Relaxed structures from a DFT study of O on P's site at the P core of the 30° Shockley partial in GaP (F-43m)

They can include metastable forms and reference structures, such as a clean host or a free molecule. Learned potentials proposed many of the starting structures, and made any amorphous part.

The defect in the dipole's cell (Ga288OP287, charge -2, net moment 1 μB), relaxed in r2SCAN:
576
Lattice="20.6184 -18.908 0.9328 19.5518 18.908 -0.8187 0 0 15.4207" pbc="T T T"
P 12.028 9.063 -0.339
Ga 27.615 9.891 -0.301
P 16.533 5.892 -0.177
Ga 25.444 6.69 -0.204
P 18.742 9.032 -0.158
P 25.415 9.049 -0.211
Ga 14.269 9.834 -0.223
Ga 20.969 9.817 -0.154
P 14.288 12.198 -0.197
Ga 16.584 3.529 -0.116
Ga 23.287 3.533 -0.097
P 23.228 5.893 -0.15
Ga 18.763 6.671 -0.147
P 20.972 12.176 -0.118
Ga 16.531 12.974 -0.126
Ga 23.196 12.967 -0.147
P 23.221 15.32 -0.069
P 16.589 15.334 -0.04
Ga 18.832 16.132 -0.012
Ga 12.413 -2.752 0.205
Ga 25.824 -2.751 0.227
P 10.219 -3.557 0.318
P 28.169 -6.678 0.392
Ga 10.266 -5.9 0.383
P 30.423 -3.449 0.387
P 8.042 -6.665 0.529
Ga 30.407 -5.838 0.482
Ga 5.874 -2.751 0.698
Ga 32.692 -2.7 0.826
Ga 3.837 0.417 0.928
P 5.985 -0.406 0.979
P 39.66 -0.41 1.061
Ga 37.456 0.392 1.117
P 32.87 -0.352 1.228
P 4.108 2.767 1.196
Ga 6.388 3.542 1.344
Ga 33.169 3.609 1.437
P 6.405 5.907 1.381
P 33.204 5.959 1.467
Ga 8.66 6.666 1.523
P 30.955 2.893 1.604
Ga 28.757 6.757 1.596
P 28.734 9.107 1.605
Ga 10.9 9.864 1.565
P 11.004 2.734 1.663
Ga 13.223 3.54 1.746
P 13.174 5.905 1.667
P 26.562 5.911 1.715
Ga 15.407 6.682 1.74
P 15.391 9.046 1.718
Ga 24.303 9.82 1.73
P 17.72 2.744 1.832
P 24.408 2.747 1.834
Ga 19.943 3.524 1.843
Ga 26.616 3.547 1.77
P 19.886 5.885 1.788
Ga 22.109 6.671 1.779
P 22.082 9.029 1.77
Ga 17.626 9.823 1.768
P 17.639 12.185 1.803
P 24.296 12.173 1.763
Ga 19.871 12.972 1.82
P 9.047 -0.425 1.877
P 28.888 -0.389 1.878
Ga 17.82 0.384 1.949
Ga 24.532 0.387 1.93
P 19.92 15.332 1.904
Ga 22.151 16.135 1.883
P 15.6 -0.396 1.957
P 22.321 -0.41 1.962
Ga 11.209 0.387 1.958
P 18.026 -16.146 2.121
Ga 20.259 -15.36 2.097
P 20.23 -3.552 2.091
P 13.528 -3.538 2.144
Ga 15.738 -2.752 2.087
Ga 22.453 -2.769 2.102
P 20.311 -12.997 2.17
Ga 15.87 -12.18 2.216
Ga 22.552 -12.231 2.184
P 22.562 -9.86 2.207
P 15.869 -9.824 2.229
Ga 18.093 -9.048 2.196
P 18.066 -6.689 2.169
P 24.782 -6.704 2.226
Ga 13.59 -5.893 2.216
Ga 20.291 -5.912 2.165
P 26.972 -3.54 2.197
Ga 29.202 -2.709 2.237
Ga 30.941 0.634 2.237
Ga 24.796 -9.072 2.265
Ga 11.404 -9.023 2.328
P 11.37 -6.665 2.317
Ga 27.016 -5.904 2.293
Ga 9.124 -2.752 2.255
P 29.287 -9.859 2.407
P 31.534 -6.661 2.446
Ga 6.956 -5.933 2.507
P 6.955 -3.593 2.572
Ga 33.786 -5.907 2.653
P 33.836 -3.544 2.736
Ga 36.103 -2.775 2.828
P 2.76 -0.404 2.862
Ga 0.56 0.393 2.921
P 36.346 -0.416 3.029
Ga 7.145 0.388 2.965
Ga 34.152 0.365 3.124
P 7.484 2.73 3.289
P 34.256 2.756 3.321
Ga 32.095 6.744 3.406
Ga 9.778 3.446 3.524
Ga 29.887 3.711 3.54
P 9.779 5.842 3.483
P 29.856 6.037 3.526
P 12.018 9.048 3.519
Ga 12.016 6.665 3.57
Ga 25.448 6.687 3.65
P 25.419 9.042 3.646
Ga 14.259 9.829 3.634
Ga 27.633 9.851 3.565
P 14.362 2.744 3.704
P 27.73 2.763 3.691
Ga 16.589 3.528 3.746
P 16.534 5.89 3.682
P 23.231 5.889 3.704
Ga 18.764 6.67 3.711
P 18.742 9.031 3.697
Ga 20.97 9.817 3.702
P 14.277 12.198 3.661
P 20.977 12.177 3.736
Ga 16.521 12.973 3.733
Ga 23.202 12.967 3.708
Ga 27.801 0.378 3.821
P 21.073 2.739 3.779
Ga 23.287 3.529 3.756
P 16.573 15.334 3.824
P 23.239 15.326 3.784
Ga 18.816 16.13 3.845
P 12.261 -0.406 3.949
P 18.982 -0.406 3.876
P 25.606 -0.407 3.897
Ga 14.479 0.385 3.886
Ga 21.193 0.379 3.873
P 21.351 -16.146 4.027
P 16.882 -3.546 4.013
Ga 19.097 -2.765 4.002
Ga 16.917 -15.351 4.065
Ga 23.598 -15.354 4.053
P 16.971 -12.986 4.128
P 23.657 -12.991 4.131
Ga 19.199 -12.206 4.104
P 19.207 -9.842 4.123
Ga 21.439 -9.069 4.131
P 14.724 -6.686 4.131
P 21.415 -6.705 4.102
Ga 16.942 -5.904 4.09
Ga 23.646 -5.923 4.138
P 23.587 -3.56 4.055
Ga 12.418 -2.758 4.079
Ga 25.815 -2.76 4.09
Ga 25.902 -12.209 4.225
P 12.535 -9.818 4.228
P 25.923 -9.839 4.216
Ga 14.754 -9.039 4.161
P 28.172 -6.668 4.25
P 10.2 -3.5 4.237
P 30.438 -3.442 4.239
Ga 28.166 -9.049 4.309
Ga 10.258 -5.873 4.263
Ga 30.412 -5.832 4.337
P 8.062 -6.711 4.413
Ga 5.914 -2.791 4.56
Ga 32.727 -2.728 4.668
Ga 31.009 0.633 4.719
Ga 3.889 0.391 4.814
P 6.08 -0.44 4.853
P 39.594 -0.409 4.941
Ga 37.393 0.396 5.004
P 4.088 2.755 5.05
P 33.059 -0.406 5.071
Ga 6.35 3.532 5.191
P 6.399 5.898 5.233
Ga 33.191 3.616 5.268
P 33.21 5.964 5.314
P 30.99 2.88 5.419
Ga 8.652 6.655 5.379
Ga 10.894 9.86 5.421
P 10.951 2.676 5.515
P 13.155 5.876 5.522
Ga 28.754 6.75 5.484
P 28.739 9.092 5.486
Ga 13.19 3.502 5.598
Ga 26.607 3.547 5.607
P 19.889 5.885 5.643
P 26.557 5.908 5.572
Ga 15.392 6.666 5.593
Ga 22.111 6.668 5.632
P 15.383 9.032 5.571
P 22.08 9.025 5.624
Ga 17.619 9.813 5.622
Ga 24.301 9.81 5.585
P 24.291 12.16 5.62
P 29.064 -0.338 5.724
P 17.732 2.743 5.687
P 24.4 2.745 5.689
Ga 19.951 3.525 5.698
P 17.634 12.175 5.655
Ga 19.866 12.965 5.672
Ga 22.144 16.125 5.731
P 15.674 -0.406 5.793
P 22.297 -0.414 5.827
Ga 17.872 0.384 5.79
Ga 24.498 0.384 5.807
P 19.914 15.324 5.75
P 20.225 -3.556 5.947
Ga 15.766 -2.763 5.935
Ga 11.141 0.333 5.919
P 18.007 -16.143 5.984
Ga 20.24 -15.353 5.964
P 20.304 -12.99 6.032
P 18.063 -6.69 6.024
Ga 20.289 -5.917 6.021
P 13.565 -3.564 5.987
Ga 22.447 -2.772 5.96
Ga 15.876 -12.178 6.068
Ga 22.541 -12.209 6.06
P 15.87 -9.823 6.083
P 22.559 -9.844 6.072
Ga 24.798 -9.066 6.135
Ga 18.094 -9.049 6.052
P 11.4 -6.722 6.143
P 24.788 -6.696 6.087
Ga 13.609 -5.917 6.065
P 26.993 -3.522 6.051
Ga 29.23 -2.676 6.087
Ga 11.418 -9.064 6.167
Ga 27.024 -5.89 6.151
P 29.283 -9.867 6.262
P 31.528 -6.665 6.303
Ga 9.162 -2.864 6.287
Ga 6.955 -5.96 6.372
Ga 33.778 -5.907 6.517
P 6.955 -3.626 6.455
P 33.82 -3.542 6.613
Ga 36.081 -2.764 6.692
P 2.741 -0.418 6.702
Ga 0.555 0.393 6.759
P 36.27 -0.4 6.926
Ga 7.093 0.362 6.858
P 9.204 -0.608 6.966
Ga 34.061 0.426 7.046
P 7.47 2.704 7.121
P 34.24 2.793 7.189
P 9.771 5.829 7.336
Ga 32.094 6.727 7.263
Ga 9.766 3.432 7.382
Ga 29.894 3.599 7.378
P 29.874 5.957 7.378
Ga 12.007 6.656 7.423
P 12.013 9.04 7.372
Ga 27.62 9.851 7.43
P 27.71 2.775 7.538
P 16.534 5.891 7.534
Ga 25.443 6.678 7.509
P 25.413 9.033 7.504
Ga 14.256 9.819 7.488
P 14.279 12.187 7.512
Ga 27.874 0.421 7.616
P 14.369 2.736 7.552
P 21.075 2.738 7.638
Ga 16.59 3.531 7.595
Ga 23.288 3.529 7.614
P 23.227 5.887 7.561
Ga 18.763 6.669 7.564
P 18.738 9.028 7.552
Ga 20.966 9.812 7.556
P 20.966 12.168 7.59
Ga 16.521 12.966 7.583
Ga 23.19 12.957 7.559
P 23.215 15.304 7.633
P 18.976 -0.406 7.748
P 25.66 -0.396 7.725
Ga 14.601 0.382 7.72
Ga 21.184 0.378 7.741
P 16.576 15.328 7.666
Ga 18.815 16.127 7.691
P 12.448 -0.441 7.758
P 21.346 -16.149 7.881
Ga 23.594 -15.367 7.917
Ga 16.914 -15.345 7.933
Ga 16.941 -5.907 7.949
P 23.592 -3.554 7.91
P 16.884 -3.549 7.877
Ga 12.473 -2.8 7.928
Ga 19.098 -2.765 7.862
Ga 25.821 -2.751 7.938
P 16.967 -12.98 7.989
P 23.656 -13.003 7.99
Ga 19.196 -12.203 7.969
P 19.206 -9.84 7.982
Ga 21.439 -9.067 7.998
Ga 14.751 -9.048 8.019
P 14.725 -6.694 7.994
P 21.416 -6.702 7.963
Ga 23.648 -5.919 7.997
Ga 25.909 -12.247 8.099
P 25.925 -9.867 8.08
P 12.531 -9.831 8.091
P 28.167 -6.678 8.107
Ga 10.314 -6.041 8.117
P 10.331 -3.739 8.091
P 30.422 -3.449 8.099
Ga 28.162 -9.062 8.167
Ga 30.405 -5.839 8.195
P 8.065 -6.719 8.282
Ga 5.869 -2.768 8.399
Ga 32.691 -2.699 8.537
P 5.985 -0.444 8.75
Ga 3.83 0.356 8.67
P 39.626 -0.415 8.792
Ga 37.433 0.394 8.839
P 32.87 -0.352 8.938
P 4.081 2.719 8.902
Ga 6.368 3.42 9.084
P 6.407 5.82 9.106
Ga 33.168 3.609 9.15
P 33.201 5.959 9.181
Ga 8.645 6.631 9.237
P 9.133 -0.588 9.329
P 30.954 2.891 9.316
Ga 28.758 6.741 9.315
P 28.742 9.084 9.334
Ga 10.89 9.849 9.275
P 10.977 2.668 9.356
Ga 13.195 3.51 9.443
P 13.16 5.88 9.372
P 26.561 5.904 9.429
Ga 15.394 6.668 9.448
P 15.381 9.033 9.427
Ga 24.303 9.821 9.44
P 17.729 2.744 9.541
P 24.407 2.745 9.546
Ga 26.615 3.542 9.483
P 19.889 5.887 9.498
Ga 22.111 6.672 9.489
P 22.082 9.03 9.479
Ga 17.616 9.813 9.477
P 17.627 12.174 9.511
P 24.297 12.175 9.47
Ga 19.858 12.958 9.526
P 28.885 -0.391 9.589
Ga 11.257 0.309 9.625
Ga 24.53 0.385 9.643
Ga 19.949 3.527 9.553
P 19.89 15.315 9.604
Ga 22.112 16.11 9.568
P 15.671 -0.404 9.686
P 22.319 -0.409 9.678
Ga 17.868 0.386 9.671
P 18.019 -16.145 9.841
Ga 20.253 -15.358 9.826
P 20.228 -3.551 9.805
Ga 15.772 -2.762 9.803
Ga 22.451 -2.768 9.815
P 20.307 -12.996 9.892
Ga 15.868 -12.18 9.929
Ga 22.551 -12.236 9.93
P 22.56 -9.865 9.935
P 15.867 -9.824 9.943
Ga 18.09 -9.048 9.91
P 18.064 -6.689 9.883
P 24.78 -6.713 9.944
Ga 13.613 -5.92 9.932
Ga 20.288 -5.912 9.878
P 13.575 -3.567 9.867
P 26.969 -3.542 9.908
Ga 9.195 -2.85 9.947
Ga 29.2 -2.711 9.949
Ga 30.939 0.632 9.949
Ga 11.425 -9.083 10.049
Ga 24.798 -9.084 9.994
P 11.415 -6.749 10.048
Ga 27.012 -5.907 10.007
P 29.279 -9.885 10.117
P 31.528 -6.674 10.156
Ga 6.954 -5.912 10.23
P 6.964 -3.565 10.288
Ga 33.779 -5.914 10.363
P 33.832 -3.55 10.446
Ga 36.098 -2.78 10.539
P 2.72 -0.445 10.571
Ga 0.543 0.388 10.644
P 36.335 -0.421 10.749
Ga 34.145 0.364 10.84
Ga 7.256 0.057 10.918
P 7.504 2.53 11.02
P 34.252 2.756 11.036
Ga 32.098 6.736 11.13
Ga 9.763 3.384 11.233
P 9.771 5.798 11.184
P 29.858 6.029 11.245
P 12.011 9.032 11.226
Ga 29.887 3.705 11.255
Ga 12.003 6.645 11.274
Ga 14.252 9.82 11.344
Ga 27.627 9.86 11.28
P 14.361 2.743 11.403
P 27.729 2.76 11.404
Ga 16.587 3.528 11.449
P 16.534 5.89 11.388
P 23.231 5.891 11.415
Ga 18.764 6.671 11.419
Ga 25.447 6.689 11.361
P 18.742 9.032 11.406
P 25.417 9.044 11.357
Ga 20.97 9.82 11.41
P 14.273 12.191 11.37
P 20.974 12.18 11.442
Ga 16.516 12.966 11.444
Ga 23.199 12.976 11.408
Ga 27.799 0.376 11.533
P 21.074 2.741 11.491
Ga 23.287 3.531 11.468
P 16.569 15.327 11.534
P 23.204 15.336 11.475
P 12.31 -0.419 11.616
P 18.99 -0.404 11.61
P 25.604 -0.408 11.609
Ga 14.506 0.386 11.579
Ga 21.198 0.382 11.595
Ga 18.811 16.121 11.554
P 21.362 -16.158 11.747
P 16.89 -3.546 11.741
Ga 19.103 -2.762 11.722
Ga 16.911 -15.351 11.782
Ga 23.639 -15.427 11.796
P 16.966 -12.985 11.843
Ga 19.193 -12.205 11.822
P 19.203 -9.841 11.838
Ga 21.435 -9.066 11.848
P 21.412 -6.702 11.817
Ga 16.946 -5.903 11.81
Ga 23.644 -5.921 11.85
P 23.585 -3.559 11.767
Ga 12.434 -2.773 11.775
Ga 25.813 -2.76 11.801
P 23.671 -13.047 11.861
P 25.93 -9.888 11.935
Ga 14.756 -9.041 11.881
P 14.73 -6.688 11.86
P 10.246 -3.588 11.909
P 30.435 -3.448 11.949
Ga 25.922 -12.278 11.955
P 12.541 -9.829 11.966
Ga 28.163 -9.066 12.019
P 28.169 -6.681 11.959
Ga 10.28 -5.929 11.958
Ga 30.408 -5.84 12.046
P 8.059 -6.699 12.128
O 5.709 -0.712 12.101
Ga 5.818 -2.627 12.183
Ga 32.726 -2.733 12.38
Ga 4.055 0.195 12.442
Ga 31.006 0.629 12.432
P 39.586 -0.421 12.657
Ga 37.39 0.393 12.721
P 33.055 -0.411 12.786
P 4.192 2.603 12.756
Ga 6.45 3.39 12.935
Ga 33.188 3.614 12.985
P 6.431 5.801 12.964
P 33.21 5.962 13.037
P 30.99 2.876 13.133
Ga 8.661 6.636 13.08
Ga 10.894 9.854 13.127
P 10.971 2.7 13.222
P 13.162 5.885 13.227
Ga 28.754 6.757 13.195
P 28.739 9.101 13.195
P 8.851 -0.469 13.276
Ga 13.198 3.514 13.299
Ga 26.607 3.55 13.319
P 26.558 5.912 13.283
Ga 15.397 6.67 13.3
Ga 22.112 6.675 13.342
P 15.386 9.036 13.28
P 22.083 9.034 13.333
Ga 17.622 9.815 13.331
Ga 24.303 9.829 13.293
P 24.289 12.184 13.323
P 29.062 -0.341 13.435
P 17.726 2.746 13.396
P 24.4 2.747 13.401
Ga 19.947 3.527 13.408
P 19.889 5.888 13.353
P 17.637 12.176 13.365
Ga 19.869 12.963 13.382
Ga 22.138 16.115 13.448
P 15.64 -0.398 13.521
P 22.299 -0.411 13.545
Ga 11.048 0.334 13.466
Ga 17.849 0.387 13.515
Ga 24.5 0.386 13.522
P 19.911 15.321 13.464
P 18.01 -16.146 13.695
Ga 20.247 -15.36 13.674
P 20.305 -12.996 13.742
P 18.063 -6.688 13.742
Ga 20.288 -5.912 13.735
P 20.226 -3.552 13.665
P 13.55 -3.547 13.713
Ga 15.754 -2.756 13.653
Ga 22.447 -2.769 13.673
Ga 15.873 -12.177 13.784
Ga 22.547 -12.224 13.766
P 22.561 -9.855 13.779
P 15.869 -9.821 13.802
Ga 24.799 -9.072 13.834
Ga 18.092 -9.046 13.767
P 24.788 -6.701 13.791
Ga 13.602 -5.901 13.784
P 26.992 -3.525 13.76
Ga 9.109 -2.729 13.811
Ga 29.229 -2.679 13.796
Ga 11.414 -9.044 13.896
P 11.391 -6.697 13.88
Ga 27.024 -5.895 13.858
P 29.284 -9.882 13.967
P 31.528 -6.669 14.012
Ga 6.924 -5.859 14.044
P 6.898 -3.489 14.091
Ga 33.778 -5.91 14.227
P 33.822 -3.545 14.324
Ga 36.085 -2.767 14.405
P 2.814 -0.437 14.376
Ga 0.606 0.382 14.435
P 36.27 -0.404 14.64
Ga 34.061 0.423 14.758
P 34.242 2.788 14.9
P 7.611 2.693 14.953
P 9.808 5.884 15.048
Ga 32.09 6.739 14.98
Ga 9.835 3.511 15.105
Ga 29.893 3.603 15.089
P 29.874 5.962 15.088
Ga 12.037 6.689 15.132
Ga 7.904 0.323 15.236
P 27.71 2.777 15.248
Ga 27.876 0.422 15.326
P 14.357 2.747 15.261
P 21.072 2.741 15.348
P 12.268 -0.404 15.429
P 25.664 -0.396 15.435
Ga 14.476 0.386 15.413
P 18.962 -0.404 15.463
Ga 21.175 0.381 15.455
P 21.374 -16.16 15.579
Ga 23.64 -15.418 15.586
Ga 16.914 -15.347 15.64
P 23.595 -3.553 15.618
P 16.872 -3.542 15.594
Ga 19.09 -2.762 15.576
P 16.969 -12.983 15.698
P 23.673 -13.036 15.676
Ga 19.196 -12.204 15.674
P 19.208 -9.841 15.691
Ga 21.439 -9.065 15.699
Ga 14.747 -9.038 15.734
P 14.717 -6.682 15.711
P 21.419 -6.7 15.669
Ga 16.936 -5.9 15.663
Ga 23.65 -5.917 15.7
Ga 25.914 -12.243 15.775
P 25.927 -9.864 15.774
P 12.526 -9.814 15.814
Ga 28.165 -9.062 15.868
